| Formula | Symmetry | Case | Theory | Remark | Result |
|---|---|---|---|---|---|
| MgCd$_{3}$SSe$_{3}$ | P3m1 | (0001)-plane biaxial strain: -4.5% | SevenNet-0 (machine-learned potential) | - | strain energy 28.12 meV atom⁻¹; mean biaxial stress (tension positive) -3.550 GPa |
| Mn3Fe2Co2 | R3m | +0.5% biaxial strain in the (0001) plane | MEAM (force field) | - | strain energy 0.498 meV atom⁻¹; mean biaxial stress (tension positive) 1.334 GPa |
| Al$_{5}$PSb$_{4}$ | R3m | (0001)-plane biaxial strain: +1.5%, cell clamped out of plane | DFT (PBEsol) | - | strain energy 5.058 meV atom⁻¹; mean biaxial stress (tension positive) 1.949 GPa |
| SrB6 | Pm-3m | -2.25% uniaxial strain along [110] | DFT (PBEsol) | - | strain energy 3.670 meV atom⁻¹; uniaxial stress σ (positive in tension) -5.016 GPa |
| Ba$_{2}$SiO$_{4}$ | P2$_{1}$/m | (100)-plane biaxial strain: -3.6%, cell clamped out of plane | MACE-MPA-0+D3(BJ) (machine-learned potential) | - | strain energy 21.02 meV atom⁻¹; mean biaxial stress (tension positive) -5.799 GPa |
| CsSbTe$_{2}$ | R3m | shear strain of +2.4% between the [0001] and [11$\bar{2}$0] directions | DFT-LDA | - | strain energy 1.429 meV atom⁻¹; stress in shear 0.507 GPa |
| CoNi$_{7}$Si$_{2}$Ge$_{2}$ | Pm | (010)-plane biaxial strain: +2%, cell clamped out of plane | PET-OMat-S (machine-learned potential) | - | strain energy 10.25 meV atom⁻¹; mean biaxial stress (tension positive) 6.861 GPa |
| TiAu4 | I4/m | -3% uniaxial strain along [110] | SevenNet-0 (machine-learned potential) | - | strain energy 1.669 meV atom⁻¹; uniaxial stress σ (positive in tension) -1.085 GPa |
| InGa4AlN6 | P3 | -1.5% uniaxial strain along [0001] | r²SCAN+D3(BJ) | - | strain energy 2.714 meV atom⁻¹; uniaxial stress σ (positive in tension) -4.741 GPa |
| SiSn | P4122 | +3.6% shear strain between [100] and [001] | r2SCAN meta-GGA | - | strain energy 5.291 meV atom⁻¹; stress in shear 1.685 GPa |
| V$_{2}$CO | P6$_{3}$/mmc | shear strain of +3.6% between the [0001] and [1$\bar{1}$00] directions | MACE-MPA-0 (machine-learned potential) | - | strain energy 0.135 meV atom⁻¹; stress in shear 0.166 GPa |
| BN | F-43m | +3.6% shear strain between [110] and [001] | GFN1-xTB (tight binding) | - | strain energy 10.31 meV atom⁻¹; stress in shear 15.60 GPa |
| BaMgAg$_{2}$V$_{2}$O$_{8}$ | P$\bar{3}$ | [0001] axis strained uniaxially by -0.8% | r2SCAN meta-GGA | - | strain energy 0.353 meV atom⁻¹; uniaxial stress σ (positive in tension) -0.787 GPa |
| Zr5Ru4In | P4/mmm | +1.2% uniaxial strain along [100] | DFT (PBEsol) | - | strain energy 1.967 meV atom⁻¹; uniaxial stress σ (positive in tension) 2.857 GPa |
| Sc$_{2}$Ga$_{3}$ | Immm | (100)-plane biaxial strain: +1.5%, cell clamped out of plane | PET-OMAD-S (machine-learned potential) | - | strain energy 4.430 meV atom⁻¹; mean biaxial stress (tension positive) 2.497 GPa |
| AlB$_{5}$N$_{6}$ | P3m1 | (10$\bar{1}$0)-plane biaxial strain: -3.6% | DFT (PBEsol) | - | strain energy 52.70 meV atom⁻¹; mean biaxial stress (tension positive) -36.58 GPa |
| NiAs-type BaO | P6$_{3}$/mmc | (10$\bar{1}$0)-plane biaxial strain: -3% | r²SCAN+D4 | - | strain energy 16.72 meV atom⁻¹; mean biaxial stress (tension positive) -4.305 GPa |
| Na$_{4}$UO$_{5}$ | I4/m | [001] axis strained uniaxially by +1.5% | DFT (PBEsol) | - | strain energy 1.223 meV atom⁻¹; uniaxial stress σ (positive in tension) 1.966 GPa |
| MgCdHg$_{2}$Se$_{4}$ | P$\bar{1}$ | (010)-plane biaxial strain: -1.2% | PET-MAD-S 1.6 (machine-learned potential) | - | strain energy 0.941 meV atom⁻¹; mean biaxial stress (tension positive) -0.474 GPa |
| Mo$_{2}$VSi$_{2}$ | P4/mbm | (001)-plane biaxial strain: -1.2% | PET-MAD-S 1.6 (machine-learned potential) | - | strain energy 4.095 meV atom⁻¹; mean biaxial stress (tension positive) -4.073 GPa |
| Sc2S3 | Fddd | -1.6% uniaxial strain along [001] | SevenNet-l3i5 (machine-learned potential) | - | strain energy 1.675 meV atom⁻¹; uniaxial stress σ (positive in tension) -1.568 GPa |
| Mg5NiIn | P4/mmm | +1.5% biaxial strain in the (001) plane | DFT (PBEsol) | doubtful | strain energy 1.460 meV atom⁻¹ |
| Cd5Hg2STe6 | Cm | +1.2% biaxial strain in the (001) plane | r2SCAN meta-GGA | - | strain energy 1.385 meV atom⁻¹; mean biaxial stress (tension positive) 0.603 GPa |
| CoPdNi$_{2}$Si$_{4}$ | Pm | (001)-plane biaxial strain: -3% | r2SCAN meta-GGA | doubtful | strain energy 23.66 meV atom⁻¹ |
| MgCdZn2O4 | R3m | +3% biaxial strain in the (11-20) plane | DFT (PBEsol) | - | strain energy 14.16 meV atom⁻¹; mean biaxial stress (tension positive) 6.093 GPa |
| Co$_{10}$NiPtAl$_{4}$ | Imm2 | [100] axis strained uniaxially by -4.5% | EAM (force field) | - | strain energy 9.355 meV atom⁻¹; uniaxial stress σ (positive in tension) -5.936 GPa |
| RuAl$_{2}$ | I4/mmm | [110] axis strained uniaxially by +1% | PET-OMAD-S+D3(BJ) (machine-learned potential) | - | strain energy 1.246 meV atom⁻¹; uniaxial stress σ (positive in tension) 2.887 GPa |
| Lu$_{2}$Br$_{5}$ | P2$_{1}$/m | [010] axis strained uniaxially by +3% | HSE06+D3(BJ) | - | strain energy 4.616 meV atom⁻¹; uniaxial stress σ (positive in tension) 1.760 GPa |
| Ruddlesden-Popper Ba$_{2}$SnO$_{4}$ | I4/mmm | [110] axis strained uniaxially by +2% | rigid-ion Morse (force field) | - | strain energy 3.362 meV atom⁻¹; uniaxial stress σ (positive in tension) 3.243 GPa |
| MgGa$_{2}$SSe$_{3}$ | P1 | [001] axis strained uniaxially by -1% | PBEsol+D3 | - | strain energy 0.370 meV atom⁻¹; uniaxial stress σ (positive in tension) -0.513 GPa |
| In2Al4P5Sb | P3m1 | +1.5% biaxial strain in the (10-10) plane, other dimensions held | PET-MAD-S 1.6 (machine-learned potential) | - | strain energy 5.449 meV atom⁻¹; mean biaxial stress (tension positive) 2.382 GPa |
| Sr$_{3}$Ca$_{3}$HfO$_{8}$ | C2/m | ε = +2% along [001], all other strain components zero | CHGNet 0.3.0 (machine-learned potential) | - | strain energy 2.702 meV atom⁻¹; uniaxial stress σ (positive in tension) 2.626 GPa |